HfO2 (hafnium(IV) oxide) (space group P4_2/nmc, no. 137), (100) facet, 3.6 Å thick
functional: DFT (r2SCAN)
EA: 1.96 eV
experiment: HfO2 (phase not stated): electron affinity 2.7 eV